Task: estimate the r²SCAN+rVV10 result for Ba2TeI2 (P-3m1).
Answer: average Bader volume per Ba atom 29.8 Å^3, average Bader volume per Te atom 57.5 Å^3 and average Bader volume per I atom 57.5 Å^3

Task: estimate the r²SCAN+rVV10 result for Ca11InSb9 (Iba2).
Answer: average Bader volume per Ca atom 15.4 Å^3, average Bader volume per In atom 26.0 Å^3 and average Bader volume per Sb atom 47.1 Å^3

Task: estimate the DFT-r2SCAN result for UPd3K2S6 (Fmmm).
Answer: average Bader volume per K atom 22.1 Å^3, average Bader volume per Pd atom 19.6 Å^3, average Bader volume per U atom 18.9 Å^3 and average Bader volume per S atom 28.0 Å^3

Q: What does DFT-r2SCAN give for ZnPt2ScCa (I-4m2)?
A: The average Bader volume per Ca atom is 14.0 Å^3, the average Bader volume per Sc atom is 11.1 Å^3, the average Bader volume per Pt atom is 29.7 Å^3 and the average Bader volume per Zn atom is 16.3 Å^3.

Q: What does DFT-r2SCAN give for GaCu2Pt3 (Cmmm)?
A: The average Bader volume per Pt atom is 17.4 Å^3, the average Bader volume per Cu atom is 10.2 Å^3 and the average Bader volume per Ga atom is 10.0 Å^3.

Task: estimate the DFT-r2SCAN result for YCu6O8Br (Fm-3m).
Answer: average Bader volume per Y atom 11.2 Å^3, average Bader volume per Cu atom 10.4 Å^3, average Bader volume per Br atom 31.3 Å^3 and average Bader volume per O atom 11.2 Å^3

Task: estimate the DFT-r2SCAN result for PdY2Si (Amm2).
Answer: average Bader volume per Y atom 16.5 Å^3, average Bader volume per Pd atom 29.0 Å^3 and average Bader volume per Si atom 28.1 Å^3

Task: estimate the DFT-r2SCAN result for Sc9Zr4In11 (Cmmm).
Answer: average Bader volume per Sc atom 14.1 Å^3, average Bader volume per Zr atom 20.9 Å^3 and average Bader volume per In atom 29.8 Å^3

Q: What does DFT-r2SCAN give for CrV (Pm-3m)?
A: The average Bader volume per V atom is 11.5 Å^3 and the average Bader volume per Cr atom is 14.0 Å^3.

Task: estimate the r²SCAN+U result for CrTmO4 (I4122).
Answer: average Bader volume per Tm atom 11.7 Å^3, average Bader volume per Cr atom 7.5 Å^3 and average Bader volume per O atom 14.2 Å^3

Task: estimate the DFT-r2SCAN result for PaRu3H (Pm-3m).
Answer: average Bader volume per Pa atom 17.1 Å^3, average Bader volume per Ru atom 15.5 Å^3 and average Bader volume per H atom 2.9 Å^3

Q: What does DFT-r2SCAN give for AlGaAuZr (Pmmm)?
A: The average Bader volume per Zr atom is 14.5 Å^3, the average Bader volume per Au atom is 24.7 Å^3, the average Bader volume per Ga atom is 17.5 Å^3 and the average Bader volume per Al atom is 13.0 Å^3.

Q: What does DFT-r2SCAN give for Co4Yb5Si14 (P21/c)?
A: The average Bader volume per Yb atom is 14.5 Å^3, the average Bader volume per Co atom is 13.4 Å^3 and the average Bader volume per Si atom is 17.2 Å^3.

Task: estimate the r²SCAN+rVV10 result for Rb2SbBrCl6 (P-1).
Answer: average Bader volume per Rb atom 28.6 Å^3, average Bader volume per Sb atom 12.6 Å^3, average Bader volume per Br atom 42.8 Å^3 and average Bader volume per Cl atom 32.1 Å^3

Task: estimate the DFT-r2SCAN result for ScMo5 (C2/m).
Answer: average Bader volume per Sc atom 10.2 Å^3 and average Bader volume per Mo atom 17.5 Å^3

Task: estimate the DFT-r2SCAN result for Bi2Pb3F12 (P1).
Answer: average Bader volume per Pb atom 21.0 Å^3, average Bader volume per Bi atom 17.3 Å^3 and average Bader volume per F atom 13.9 Å^3

Q: What does DFT-r2SCAN give for GdCdGa (P-62m)?
A: The average Bader volume per Gd atom is 19.7 Å^3, the average Bader volume per Cd atom is 23.4 Å^3 and the average Bader volume per Ga atom is 24.3 Å^3.

Task: estimate the r²SCAN+rVV10 result for cadmium hydrazinium sulfate (P-1).
Answer: average Bader volume per Cd atom 14.5 Å^3, average Bader volume per N atom 11.6 Å^3, average Bader volume per H atom 2.5 Å^3, average Bader volume per S atom 3.6 Å^3 and average Bader volume per O atom 15.9 Å^3

Q: What does DFT-r2SCAN give for Na3CrPu2Se6 (C2/m)?
A: The average Bader volume per Na atom is 9.8 Å^3, the average Bader volume per Cr atom is 11.7 Å^3, the average Bader volume per Pu atom is 21.4 Å^3 and the average Bader volume per Se atom is 36.0 Å^3.

Q: What does DFT-r2SCAN give for Sr3Ba5 (Pmm2)?
A: The average Bader volume per Ba atom is 60.2 Å^3 and the average Bader volume per Sr atom is 62.4 Å^3.

Q: What does r²SCAN+rVV10 give for PbRb2Cl4F2 (C2/m)?
A: The average Bader volume per Rb atom is 26.8 Å^3, the average Bader volume per Pb atom is 15.0 Å^3, the average Bader volume per Cl atom is 30.6 Å^3 and the average Bader volume per F atom is 17.6 Å^3.

Task: estimate the r²SCAN+rVV10 result for C2O5F2 (P41212).
Answer: average Bader volume per C atom 3.0 Å^3, average Bader volume per O atom 14.2 Å^3 and average Bader volume per F atom 14.4 Å^3

Task: estimate the DFT-r2SCAN result for Y2Ni4CuSb3 (P-4m2).
Answer: average Bader volume per Y atom 15.9 Å^3, average Bader volume per Ni atom 15.2 Å^3, average Bader volume per Cu atom 15.1 Å^3 and average Bader volume per Sb atom 23.6 Å^3

Task: estimate the DFT-r2SCAN result for NiTaP (Pnma).
Answer: average Bader volume per Ta atom 13.1 Å^3, average Bader volume per Ni atom 10.5 Å^3 and average Bader volume per P atom 14.7 Å^3

Q: What does r²SCAN+rVV10 give for MgBaSe2 (Cmcm)?
A: The average Bader volume per Ba atom is 27.9 Å^3, the average Bader volume per Mg atom is 6.6 Å^3 and the average Bader volume per Se atom is 41.5 Å^3.

Q: What does DFT-r2SCAN give for InBa2Si (Amm2)?
A: The average Bader volume per Ba atom is 33.0 Å^3, the average Bader volume per In atom is 40.5 Å^3 and the average Bader volume per Si atom is 40.7 Å^3.

Q: What does DFT-r2SCAN give for Cr4TiZr (F-43m)?
A: The average Bader volume per Zr atom is 14.8 Å^3, the average Bader volume per Ti atom is 11.7 Å^3 and the average Bader volume per Cr atom is 15.9 Å^3.

Q: What does DFT-r2SCAN give for SnPt2Sc2 (P4/mbm)?
A: The average Bader volume per Sc atom is 10.4 Å^3, the average Bader volume per Pt atom is 24.9 Å^3 and the average Bader volume per Sn atom is 24.6 Å^3.

Q: What does r²SCAN+rVV10 give for C9H11ClN2O (P-1)?
A: The average Bader volume per C atom is 10.6 Å^3, the average Bader volume per H atom is 4.7 Å^3, the average Bader volume per O atom is 19.7 Å^3, the average Bader volume per N atom is 13.7 Å^3 and the average Bader volume per Cl atom is 35.0 Å^3.

Task: estimate the r²SCAN+rVV10 result for EuLiSb (Pnma).
Answer: average Bader volume per Li atom 3.9 Å^3, average Bader volume per Eu atom 22.8 Å^3 and average Bader volume per Sb atom 50.0 Å^3

Q: What does DFT-r2SCAN give for V3CP (Pnma)?
A: The average Bader volume per V atom is 9.3 Å^3, the average Bader volume per C atom is 10.4 Å^3 and the average Bader volume per P atom is 17.1 Å^3.

Q: What does r²SCAN+rVV10 give for Ba2AsSe4 (P21/m)?
A: The average Bader volume per Ba atom is 27.4 Å^3, the average Bader volume per As atom is 18.9 Å^3 and the average Bader volume per Se atom is 34.3 Å^3.